Calculated properties

## monoclinic K2PaSe3 [No. 12], T/K = 600
r2SCAN+rVV10 results
phonon frequency at which cumulative κ_lat reaches 50% of the total: 37 cm⁻¹
phonon frequency at which cumulative κ_lat reaches 90% of the total: 87 cm⁻¹

## monoclinic N2Se2Sr5 [No. 12], T/K = 300
r2SCAN+rVV10 results
phonon frequency at which cumulative κ_lat reaches 50% of the total: 39 cm⁻¹
phonon frequency at which cumulative κ_lat reaches 90% of the total: 145 cm⁻¹

## trigonal O6Sc2W [No. 150], T/K = 600
r2SCAN results
phonon frequency at which cumulative κ_lat reaches 50% of the total: 54 cm⁻¹
phonon frequency at which cumulative κ_lat reaches 90% of the total: 185 cm⁻¹

## rhombohedral ordered In0.5Al0.5F3 [No. 148], T/K = 300
r2SCAN results
phonon frequency at which cumulative κ_lat reaches 50% of the total: 52 cm⁻¹
phonon frequency at which cumulative κ_lat reaches 90% of the total: 171 cm⁻¹

## rhombohedral AlCmO3 [No. 167], T/K = 600
r2SCAN results
phonon frequency at which cumulative κ_lat reaches 50% of the total: 224 cm⁻¹
phonon frequency at which cumulative κ_lat reaches 90% of the total: 557 cm⁻¹

## trigonal AgCrF6Zn [No. 163], T/K = 300
r2SCAN+U results
phonon frequency at which cumulative κ_lat reaches 50% of the total: 48 cm⁻¹
phonon frequency at which cumulative κ_lat reaches 90% of the total: 204 cm⁻¹

## InRhF6 [R-3], at 600 K
r2SCAN results
phonon frequency at which cumulative κ_lat reaches 50% of the total: 57 cm⁻¹
phonon frequency at which cumulative κ_lat reaches 90% of the total: 137 cm⁻¹

## Mg2TaN3 [Cmc21], at 300 K
r2SCAN results
phonon frequency at which cumulative κ_lat reaches 50% of the total: 66 cm⁻¹
phonon frequency at which cumulative κ_lat reaches 90% of the total: 218 cm⁻¹

## cubic Ru3Sn7 [No. 229], T/K = 600
r2SCAN results
phonon frequency at which cumulative κ_lat reaches 50% of the total: 41 cm⁻¹
phonon frequency at which cumulative κ_lat reaches 90% of the total: 96 cm⁻¹

## cubic F10FrY3 [No. 225], T/K = 300
r2SCAN results
phonon frequency at which cumulative κ_lat reaches 50% of the total: 49 cm⁻¹
phonon frequency at which cumulative κ_lat reaches 90% of the total: 167 cm⁻¹

## ZnAlCrS4 [Imma], at 600 K
r2SCAN results
phonon frequency at which cumulative κ_lat reaches 50% of the total: 60 cm⁻¹
phonon frequency at which cumulative κ_lat reaches 90% of the total: 163 cm⁻¹

## monoclinic Se2Te [No. 5], T/K = 600
r2SCAN+rVV10 results
phonon frequency at which cumulative κ_lat reaches 50% of the total: 35 cm⁻¹
phonon frequency at which cumulative κ_lat reaches 90% of the total: 66 cm⁻¹

## orthorhombic B3LaNiO7 [No. 67], T/K = 300
r2SCAN+U results
phonon frequency at which cumulative κ_lat reaches 50% of the total: 87 cm⁻¹
phonon frequency at which cumulative κ_lat reaches 90% of the total: 468 cm⁻¹

## rhombohedral MnSe5Zn4 [No. 160], T/K = 300
r2SCAN results
phonon frequency at which cumulative κ_lat reaches 50% of the total: 42 cm⁻¹
phonon frequency at which cumulative κ_lat reaches 90% of the total: 96 cm⁻¹

## cubic In7Pd3 [No. 229], T/K = 300
r2SCAN results
phonon frequency at which cumulative κ_lat reaches 50% of the total: 28 cm⁻¹
phonon frequency at which cumulative κ_lat reaches 90% of the total: 78 cm⁻¹

## monoclinic F8In2Mg [No. 12], T/K = 300
r2SCAN results
phonon frequency at which cumulative κ_lat reaches 50% of the total: 61 cm⁻¹
phonon frequency at which cumulative κ_lat reaches 90% of the total: 184 cm⁻¹

## tetragonal ordered SrSe0.8S0.2 [No. 139], T/K = 600
r2SCAN+rVV10 results
phonon frequency at which cumulative κ_lat reaches 50% of the total: 65 cm⁻¹
phonon frequency at which cumulative κ_lat reaches 90% of the total: 119 cm⁻¹

## MnNb2S6 [C2/m], at 300 K
r2SCAN+rVV10 results
phonon frequency at which cumulative κ_lat reaches 50% of the total: 60 cm⁻¹
phonon frequency at which cumulative κ_lat reaches 90% of the total: 156 cm⁻¹

## orthorhombic BaCaGe [No. 62], T/K = 600
r2SCAN results
phonon frequency at which cumulative κ_lat reaches 50% of the total: 28 cm⁻¹
phonon frequency at which cumulative κ_lat reaches 90% of the total: 89 cm⁻¹

## trigonal LuRb2S4Sc [No. 164], T/K = 300
r2SCAN+rVV10 results
phonon frequency at which cumulative κ_lat reaches 50% of the total: 61 cm⁻¹
phonon frequency at which cumulative κ_lat reaches 90% of the total: 163 cm⁻¹

## monoclinic Ag2AlTe3 [No. 9], T/K = 300
r2SCAN+rVV10 results
phonon frequency at which cumulative κ_lat reaches 50% of the total: 18 cm⁻¹
phonon frequency at which cumulative κ_lat reaches 90% of the total: 66 cm⁻¹

## orthorhombic GaMg2N4P [No. 31], T/K = 600
r2SCAN results
phonon frequency at which cumulative κ_lat reaches 50% of the total: 91 cm⁻¹
phonon frequency at which cumulative κ_lat reaches 90% of the total: 243 cm⁻¹

## monoclinic BiMnO6W [No. 9], T/K = 600
r2SCAN+U results
phonon frequency at which cumulative κ_lat reaches 50% of the total: 48 cm⁻¹
phonon frequency at which cumulative κ_lat reaches 90% of the total: 310 cm⁻¹

## tetragonal AgIn2SbTe2 [No. 119], T/K = 300
r2SCAN+rVV10 results
phonon frequency at which cumulative κ_lat reaches 50% of the total: 26 cm⁻¹
phonon frequency at which cumulative κ_lat reaches 90% of the total: 69 cm⁻¹

## La4FeGa3O12 [P-1], at 600 K
r2SCAN+U results
phonon frequency at which cumulative κ_lat reaches 50% of the total: 58 cm⁻¹
phonon frequency at which cumulative κ_lat reaches 90% of the total: 327 cm⁻¹

## sulvanite Cu3VS4 [P-43m], at 300 K
r2SCAN results
phonon frequency at which cumulative κ_lat reaches 50% of the total: 35 cm⁻¹
phonon frequency at which cumulative κ_lat reaches 90% of the total: 76 cm⁻¹

## spinel CdIn2O4, T/K = 300
r2SCAN results
phonon frequency at which cumulative κ_lat reaches 50% of the total: 43 cm⁻¹
phonon frequency at which cumulative κ_lat reaches 90% of the total: 138 cm⁻¹

## Sr2PdIrO6 [C2/m], at 300 K
r2SCAN results
phonon frequency at which cumulative κ_lat reaches 50% of the total: 51 cm⁻¹
phonon frequency at which cumulative κ_lat reaches 90% of the total: 141 cm⁻¹

## tetragonal AgBiO8W2 [No. 82], T/K = 300
r2SCAN results
phonon frequency at which cumulative κ_lat reaches 50% of the total: 46 cm⁻¹
phonon frequency at which cumulative κ_lat reaches 90% of the total: 306 cm⁻¹

## ZnAl2S4 [I-4], at 300 K
r2SCAN results
phonon frequency at which cumulative κ_lat reaches 50% of the total: 52 cm⁻¹
phonon frequency at which cumulative κ_lat reaches 90% of the total: 90 cm⁻¹

## monoclinic ordered SrTe0.25Se0.75 [No. 13], T/K = 300
r2SCAN+rVV10 results
phonon frequency at which cumulative κ_lat reaches 50% of the total: 53 cm⁻¹
phonon frequency at which cumulative κ_lat reaches 90% of the total: 99 cm⁻¹

## orthorhombic ordered Cd0.75Zn0.25O [No. 31], T/K = 300
r2SCAN results
phonon frequency at which cumulative κ_lat reaches 50% of the total: 52 cm⁻¹
phonon frequency at which cumulative κ_lat reaches 90% of the total: 118 cm⁻¹